DFT-HSE06 run on As vacancy with added H near the Al2O3/In-terminated InAs(001) interface, 2.0 Å from interface 1 into the InAs, whose upper (001) face is cation-terminated and abuts Al2O3 (remark: one site in one model; its depth differs with its charge; this method missed its lab check) finished: Fermi contact coupling of 115In at the atom carrying the most spin, charge state +1 = 7424.2 MHz